DFT results

compound, theory, remark, result
"junction between β-Al0.75In0.25GaO3 and β-(Al0.25Ga0.75)2O3, pseudomorphic on β-Ga2O3(001)", a dielectric-dependent hybrid+SOC, this method failed a lab check: barrier for holes, ΔE_v (first layer relative to the second layer) -0.0538 eV
cubic Ag(110) on top of rhombohedral CuFeO2(01-12), r2SCAN+rVV10 with HSE06 band edges, this method failed a lab check: a barrier's change between two metals on one substrate, n-type barrier height 0.733 eV; p-type barrier height 0.983 eV
hexagonal Pd2Si(11-21)/cubic ZnTe(110) stack, r2SCAN+rVV10, this method failed a lab check: work of separation, work of interfacial separation 0.872 J/m²
monoclinic SrAl4O7(110)/hexagonal MoS2(0001) stack, r2SCAN+rVV10, -, work of interfacial separation 0.440 J/m²; shortest nearest-neighbor distance across the interface 2.51 angstrom; dipole potential step across the interface 0.0754 eV
tetragonal PbTiO3(100) on a cubic Na2S(111) substrate, r2SCAN+rVV10 with HSE06 band edges, -, ΔE_v (film relative to the substrate) -0.381 eV; ΔE_c (film relative to the substrate) -1.11 eV
"junction between GaAsSb (Sb content 18.75%) and AlAs, pseudomorphic on GaAs(001)", HSE06+SOC, -, ΔE_c (second layer relative to the first layer) 0.0790 eV; ΔE_v (first layer relative to the second layer) 0.903 eV; calculated band gap E_g of the first layer 0.989 eV; calculated band gap E_g of the second layer 1.97 eV
vertical MoSSe/Mo0.5W0.5Se2 heterostructure of monolayers, HSE06 with r2SCAN's spin-orbit shift, -, calculated band gap E_g of the bottom layer 1.76 eV; calculated band gap E_g of the top layer 1.94 eV
cubic CoSi2(111)/orthorhombic Ag3PSe4(110) stack, r2SCAN+rVV10, -, shortest nearest-neighbor distance across the interface 2.29 angstrom; dipole potential step across the interface 0.0546 eV